Simulation summary

MgZn in Amm2 by rSCAN (remark: doubtful: it includes the strain energy of another functional's geometry) → ΔE<sub>mix</sub> vs. P63/mmc Zn and P63/mmc Mg -51.80 meV atom⁻¹
LaPt2GeSi in Pmm2 by PET-OMat-S (machine-learned potential) → bulk modulus B<sub>0</sub> 129 GPa
InGa<sub>2</sub>AlO<sub>6</sub> in R3, neutral Al-on-In antisite (Al<sub>In</sub>), 40-atom supercell by RPBE → calculated largest eigenvalue gap in the neighborhood of the Fermi level 2.790 eV, calculated occupied-unoccupied gap 2.790 eV
tetragonal zirconium trialuminide(100), 8.0 Å thick film by DFT (PBEsol) → E<sub>surf</sub> 1.87 J m-2
GaAl<sub>2</sub>BP<sub>4</sub> in Pm by GFN1-xTB (tight binding) → cell volume per atom 19.2 A^3/atom
MnP-type vanadium monosulfide by SevenNet-0 (machine-learned potential) → ΔE<sub>f</sub> -0.92 eV atom⁻¹; vs experimental value: VS (phase not stated): formation enthalpy = -188 kJ/mol (298 K)
Sn<sub>3</sub>SiGe<sub>4</sub> in P3m1, neutral Sn-on-Si antisite (Sn<sub>Si</sub>), pure-element reservoirs, 32-atom supercell by optB88-vdW (remark: doubtful: it includes the strain energy of another functional's geometry) → energy of formation 0.19 eV
AlBSb<sub>2</sub> in R3m, neutral B-on-Al antisite (B<sub>Al</sub>), pure-element reservoirs, 28-atom supercell by SCAN (remark: doubtful: it includes the strain energy of another functional's geometry) → energy of formation 1.04 eV
copper(II) selenide (CuSe) in Pmmn, free-standing 2D crystal, number of layers: 3 by PBE+D3 → near-Fermi-level density of states (DOS, window half-width ≈ 0.2 eV) 0.431 states/eV per atom
arsenic trisulfide (As<sub>2</sub>S<sub>3</sub>) in C2/m, Sn-for-As substitution (Sn<sub>As</sub>) (6-fold site), sublattice concentration 1/12 by r2SCAN0 (remark: doubtful) → total magnetic moment per cell 0.000 μ_B, highest spin magnetic moment among all atomic sites 0.000 μ_B
Co<sub>2</sub>GeSi in P2<sub>1</sub> by PET-OMat-S (machine-learned potential) → cell volume per atom 11.7 A^3/atom
YCu in Pm-3m by DFT (PBEsol) → cell volume per atom 20.1 A^3/atom
MgCdZn<sub>3</sub>Se<sub>5</sub>(100) in Imm2, 4.1 Å thick film by HSEsol → calculated smallest direct gap 3.133 eV
PbSn<sub>4</sub>Se<sub>5</sub>(110) in I4/mmm, 6.0 Å thick film by DFT (PBE) → ionisation energy 3.97 eV
TiRhCoAl(110) in P4mm, 4.2 Å thick film by DFT (PBEsol) → E<sub>vac</sub> − E<sub>F</sub> 4.63 eV
Heusler MnCo2Si in Fm-3m, (110) surface, 3.9 Å film by r2SCAN+rVV10 → calculated band gap E<sub>g</sub> 0.00 eV; vs experimental value: bulk MnCo2Si (full-Heusler, Fm-3m): band gap = 0 eV (metallic, no gap)
InGa<sub>4</sub>AlAs<sub>6</sub> in P3m1, S-for-As substitution (S<sub>As</sub>) (site 5 of 6), 16.7% S-doped by DFT (PBEsol) → a-axis lattice constant 4.103 Å, unit cell dimension c 19.54 Å, average of the 4 shortest interatomic distances from the doping site 2.423 Å, change in average atomic volume -0.230 %
NaLiCl2 in P4/mmm by r2SCAN meta-GGA → bulk modulus B<sub>0</sub> 32 GPa
Ti8C5 in R-3m, B substituting for C (site 2 of 3), 1 in 10 by r2SCAN meta-GGA → ΔE<sub>sub</sub> 1.33 eV
B1 lead sulfide(001), 8.9 Å thick film by HSE06 hybrid DFT → calculated band gap E<sub>g</sub> 1.44 eV; vs experimental value: bulk PbS (Fm-3m): band gap = 0.42 eV (300 K)
AlInGaPSb2 in P21, neutral Ga vacancy, 24-atom cell, from the pure elements by DFT (PBEsol) (remark: doubtful) → energy of formation 2.00 eV
Sc2ZrAs2Se2 in Pmmm, under +4.5% of biaxial strain in the (010) plane ({001} on the underlying tetragonal axes) by AM05 → near-Fermi-level density of states (DOS, window half-width ≈ 0.4 eV) 0.414 states/eV per atom
NiAs-type SnCu, neutral Cu monovacancy (V<sub>Cu</sub>), Cu-rich limit, 32-atom supercell by MACE-MPA-0 (machine-learned potential) → energy of formation 0.47 eV
Si<sub>4</sub>GeC<sub>3</sub> in P-43m, B-for-Ge substitution (B<sub>Ge</sub>), sublattice concentration 1/4 by DFT (PBEsol) → near-Fermi-level density of states (DOS, window half-width ≈ 0.4 eV) 0.178 states/eV per atom
eta-AuSn<sub>4</sub> in Ccce by DFT (PBE) → ΔE<sub>f</sub> -0.07 eV atom⁻¹; vs experimental value: AuSn4 (phase not stated): formation enthalpy = -9.25 kcal/mol (298.15 K)
Si<sub>5</sub>C<sub>3</sub> in Pm, neutral C monovacancy (V<sub>C</sub>) (site 2 of 3), Si-rich limit, 32-atom supercell by PBEsol+D3(BJ) (remark: doubtful: it includes the strain energy of another functional's geometry) → energy of formation 0.24 eV
MgCd3Zn2O6 in P3m1, neutral Zn-on-Cd antisite (site 3 of 3), 48-atom cell, from the pure elements by r2SCAN meta-GGA → energy of formation -1.11 eV
LiFeP(100) in P4/nmm, 3.6 Å thick film by DFT (PBE) (remark: doubtful: the average over energy may be far from the value at the Fermi level itself, and can even change the other way) → near-Fermi-level density of states (DOS, window half-width ≈ 0.2 eV) 0.985 states/eV per atom
WMo<sub>2</sub>S<sub>3</sub>Se<sub>3</sub> in Cm, free-standing 2D crystal, number of layers: 2 by PBE+D3(BJ) (remark: doubtful) → ionisation energy 5.32 eV
TiTaCo<sub>8</sub>Cu<sub>2</sub> in R3m by DFT (PBE) (remark: doubtful: it includes the strain energy of another functional's geometry) → ΔE<sub>f</sub> -0.07 eV atom⁻¹
Na<sub>2</sub>CdPb in F-43m, Bi-for-Cd substitution (Bi<sub>Cd</sub>), sublattice concentration 1/8 by SCAN (remark: doubtful: it includes the strain energy of another functional's geometry) → ΔE<sub>sub</sub> 0.52 eV
ZnSiN2 in R3m, (11-20) surface, 6.1 Å film by DFT (PBEsol) → mean nearest-neighbor separation 1.750 Å, slab thickness between the outermost nuclei 5.271 Å, min. internuclear distance 1.642 Å